Calculated properties

| Formula | System | Functional | Remark | Result |
|---|---|---|---|---|
| the gas-phase reaction CH2CHNCH2 → CH2CH + CH2N | - | RPBE//PBE0-D3(BJ) | not checked against measurements | heat of reaction, ΔH, at 298 K 333.7 kJ mol⁻¹ |
| gas-phase reaction Al(Me-amd)Cl2 → AlCl2 + Me-amd | Me-amd: N,N'-dimethylacetamidinate | optB88-vdW//PBE0-D3(BJ) | not checked against measurements | heat of reaction, ΔH, at 298 K 479.6 kJ mol⁻¹ |
| gas-phase reaction CH3CH(CH3)NCHCHO → CH3C(CH3)NCHCHO + H | - | CCSD(T)//PBE0-D3(BJ) | not checked against measurements | heat of reaction, ΔH, at 298 K 336.2 kJ mol⁻¹ |
| gas-phase reaction Ga(NMe2)3 + NH3 → Ga(NH2)(NMe2)2 + HNMe2 | - | ωB97M(2)//PBE0-D3(BJ) | not checked against measurements | ΔrH(298 K) -0.1 kJ mol⁻¹ |
| gas-phase reaction Zn(C2H5)(hfac) → Zn(C2H5) + hfac | hfac: hexafluoroacetylacetonate | CCSD(T)//PBE0-D3(BJ) | not checked against measurements | heat of reaction, ΔH, at 298 K 445.1 kJ mol⁻¹ |
| gas-phase silyl group transfer between AlH(CH$_3$)$_2$ and SiH$_2$Cl$_2$ producing Al(SiHCl$_2$)(CH$_3$)$_2$ and H$_2$ | - | ωB97M-V//ωB97X-D3(BJ) | not checked against measurements | reaction enthalpy ΔH$_r$ (298 K) 11.7 kJ mol⁻¹; reaction free energy ΔG at 100 °C and 1 bar 21.0 kJ mol⁻¹; reaction free energy ΔG at 200 °C and 1 bar 24.1 kJ mol⁻¹; reaction free energy ΔG at 300 °C and 1 bar 27.1 kJ mol⁻¹; reaction free energy ΔG at 400 °C and 1 bar 29.9 kJ mol⁻¹ |
| gas-phase reaction Lu(NEt2)3 → Lu(NHEt)(NEt2)2 + C2H4 | - | ωB97M(2)//PBE0-D3(BJ) | not checked against measurements | ΔrH(298 K) 86.3 kJ mol⁻¹ |
| the gas-phase reaction IrCp(CO)2 → Ir(CO)2 + Cp | - | r2SCAN+rVV10//PBE0-D3(BJ) | not checked against measurements; spin-orbit coupling is treated only roughly | heat of reaction, ΔH, at 298 K 392.6 kJ mol⁻¹ |
| bimolecular gas-phase exchange CuCl + SiH(CH$_3$)$_3$ → CuH + SiCl(CH$_3$)$_3$ | - | CCSD(T)//ωB97X-D3(BJ) | not checked against measurements | reaction enthalpy ΔH$_r$ (298 K) 6.5 kJ mol⁻¹ |
| gas-phase reaction RhF3 + SiH4 → RhHF2 + SiH3F | - | CCSD(T)//PBE0-D3(BJ) | not checked against measurements; the program warned about an electronic state; a large T1 diagnostic | ΔrH(298 K) -235.0 kJ mol⁻¹ |
| gas-phase reaction Mo(MeCp)(CO)2(NO) + SiH(NH2)3 → MoH(CO)2(NO) + Si(NH2)3(cyclo[C(CH3)CHCHCHCH]) | second reactant: a molecular model of a hydride on nitride; surface modeled: silicon nitride | ωB97M-V//ωB97X-D3(BJ) | not checked against measurements | reaction enthalpy ΔH$_r$ (298 K) 303.5 kJ mol⁻¹; reaction free energy ΔG at 100 °C and 1 bar 293.0 kJ mol⁻¹; reaction free energy ΔG at 200 °C and 1 bar 289.6 kJ mol⁻¹; reaction free energy ΔG at 300 °C and 1 bar 285.9 kJ mol⁻¹; reaction free energy ΔG at 400 °C and 1 bar 282.1 kJ mol⁻¹ |
| the gas-phase reaction Ir(EtCp)(cod) + NH3 → Ir(NH2)(cod) + EtCpH | cod: 1,5-cyclooctadiene | PBE0-D3(BJ) | not checked against measurements; a species has a lower, rearranged form | ΔrH(298 K) 227.6 kJ mol⁻¹; ΔS(298 K, 1 bar) for the reaction 58 J/(mol K) |
| gas-phase reaction Ge(tBu)4 → GeH(tBu)3 + Me2C=CH2 | - | r2SCAN-D4//PBE0-D3(BJ) | not checked against measurements | ΔrH(298 K) 50.6 kJ mol⁻¹ |
| gas-phase reaction SnCl4 + H2S → SnCl3(SH) + HCl | - | PBE0-D3(BJ) | not checked against measurements | ΔrH(298 K) 14.0 kJ mol⁻¹; ΔS(298 K, 1 bar) for the reaction 18 J/(mol K) |
| gas-phase reaction ZnCl(OiPr) → ZnCl(OH) + propene | - | ωB97M-V//PBE0-D3(BJ) | not checked against measurements | ΔrH(298 K) 56.5 kJ mol⁻¹; Gibbs free energy change of the reaction at 298 K and 1 bar 5 kJ mol⁻¹; Gibbs free energy change of the reaction at 500 K and 1 bar -31 kJ mol⁻¹; Gibbs free energy change of the reaction at 700 K and 1 bar -68 kJ mol⁻¹ |
| gas-phase reaction BH2I → BHI + H | - | RPBE//PBE0-D3(BJ) | not checked against measurements | heat of reaction, ΔH, at 298 K 404.2 kJ mol⁻¹ |
| gas-phase reaction Ru(EtCp)(dmpd) + Si(OH)4 → Ru(OSi(OH)3)(EtCp) + Hdmpd | second reactant: a molecular model of a silanol, in a model with no Si-H; surface modeled: silica; Hdmpd: 2,4-dimethyl-1,3-pentadiene, dmpd: 2,4-dimethylpentadienyl | r2SCAN-D4//ωB97X-D3(BJ) | not checked against measurements; the new group bends back onto the metal, which a surface may not allow | reaction enthalpy ΔH$_r$ (298 K) 146.9 kJ mol⁻¹ |
| gas-phase reaction Ge(OtBu)4 + HF → GeF(OtBu)3 + tBuOH | - | ωB97M(2)//PBE0-D3(BJ) | not checked against measurements | ΔrH(298 K) -19.3 kJ mol⁻¹ |
| the gas-phase reaction Ni(Me-amd)2 → Ni(CH3NC(CH3)NCH2) + HMe-amd | HMe-amd: N,N'-dimethylacetamidine, Me-amd: N,N'-dimethylacetamidinate | rev-vdW-DF2//PBE0-D3(BJ) | not checked against measurements; a ground state's spin is unsure | heat of reaction, ΔH, at 298 K 245.9 kJ mol⁻¹ |
| the gas-phase ligand exchange WCl6 + BH3 → WHCl5 + BH2Cl | - | PBE0-D3(BJ)//ωB97X-D3(BJ) | not checked against measurements | reaction enthalpy ΔH$_r$ (298 K) -18.5 kJ mol⁻¹ |
| the gas-phase reaction AlCpCl2 → AlCpCl + Cl | - | CCSD(T)//PBE0-D3(BJ) | not checked against measurements | heat of reaction, ΔH, at 298 K 468.3 kJ mol⁻¹ |
| gas-phase reaction MoF4 + SiH4 → MoHF3 + SiH3F | - | r2SCAN-D4//PBE0-D3(BJ) | not checked against measurements | ΔrH(298 K) -37.7 kJ mol⁻¹ |
| the gas-phase reaction SbH2(OH) → SbH + H2O | - | ωB97M-V//PBE0-D3(BJ) in PySCF | not checked against measurements | ΔrH(298 K) 82.2 kJ mol⁻¹ |
| gas-phase reaction Ca(OiPr)2 → Ca(OH)(OiPr) + propene | - | ωB97M-V//PBE0-D3(BJ) | not checked against measurements | ΔrH(298 K) 59.6 kJ mol⁻¹; Gibbs free energy change of the reaction at 298 K and 1 bar 9 kJ mol⁻¹; Gibbs free energy change of the reaction at 500 K and 1 bar -27 kJ mol⁻¹; Gibbs free energy change of the reaction at 700 K and 1 bar -64 kJ mol⁻¹ |